At the HSE06 level, monoclinic ordered Al₀.₅Ga₀.₅SbO₄ (Cm, no. 8) shows a calculated E_gap of 3.7 eV.

At the HSE06 level, an orthorhombic B₅PAs₂Sb₂(010) slab (Imm2, no. 44) (thickness t = 6.9 Å) shows a calculated E_gap of 0.8 eV.

According to HSE06, monoclinic PtCd₃Ag (Cm, no. 8) has a calculated E_gap of 0.0 eV.

According to r2SCAN, orthorhombic LaPdSn (Pnma, no. 62) has a calculated E_gap of 0.0 eV.

At the MS1 level, a (0001) film of Rh2Pd3 (about 11 Å thick ({111} on the underlying cubic axes)) shows a calculated E_gap of 0.0 eV.

Experimentally, ZnSe (zincblende, F-43m) has a band gap of 2.67 eV. At the HSE06 level, orthorhombic ZnSe (Pmmn, no. 59) shows a calculated E_gap of 2.3 eV.

At the HSE06 level, KNaPH (P3m1) shows a calculated E_gap of 1.8 eV.

At the HSE06 level, a monoclinic SrSnS₂(100) slab (P2₁/m, no. 11) (thickness t = 12.6 Å) shows a calculated E_gap of 1.7 eV.